{"compound": "3C-SiC", "space_group": "F-43m", "system": "Ba on C's site, charge +4, no free-carrier scattering", "method": "HSE06 (partly with r2SCAN force constants) + T-matrix and Boltzmann transport", "remark": "the same calculation in r2SCAN missed its lab check on dopants that give free carriers; the defect's scattering is probably a little low; from a small supercell, whose images affect the defect strongly", "n_defect for a 10% reduction in κL at 300 K [per cm³]": 2.1e+18, "n_defect for a 50% reduction in κL at 300 K [per cm³]": 3e+19}
{"compound": "indium gallium zinc oxide", "space_group": "R3m", "system": "Ta replacing Ga, modeled as ordered, net charge +2 per defect, ignoring phonon scattering by free carriers, mean over all directions", "method": "PBEsol (partly with r2SCAN force constants) + T-matrix and Boltzmann transport", "remark": "the same calculation in r2SCAN missed its lab check on dopants that give free carriers; the defect's scattering is probably a little low; the real, disordered material conducts heat much less well", "n_defect for a 10% reduction in κL at 300 K [per cm³]": 4.2e+19, "n_defect for a 50% reduction in κL at 300 K [per cm³]": 7.2e+20}
{"compound": "zincblende indium(III) phosphide", "system": "Al interstitial defect, charge state +3, free-carrier scattering neglected", "method": "r2SCAN + T-matrix and Boltzmann transport", "remark": "this method missed its lab check on dopants that give free carriers; the defect's scattering is probably a little low", "n_defect for a 10% reduction in κL at 300 K [per cm³]": 2.4e+18, "n_defect for a 50% reduction in κL at 300 K [per cm³]": 3.7e+19}